Gd_{Y} in BaY2Si2O7F2 [P-1] (2i site at (0.32, 0.19, 0.96), under the growth conditions most favorable for the defect) was studied in r2SCAN with HSE06 band edges, where its formation energy with Fermi level in mid gap equals -0.04 eV. CrTeSe [P3m1] was studied in r2SCAN+SOC, where its magnetic anisotropy constant equals -0.17 MJ/m³ and its magnetic anisotropy energy equals -0.073 meV per magnetic atom. Within r2SCAN+SOC, VPt2 [Cmcm] is found to have a magnetic anisotropy constant of 0.0023 MJ/m³ and a magnetic anisotropy energy of 0.0006 meV per magnetic atom. Within r2SCAN+rVV10 with HSE06 band edges, P4/nmm BiOCl(001) on Pa-3 MgTe2(110) (remark: this method missed its lab check) is found to have a conduction offset (film less substrate) of -1.48 eV.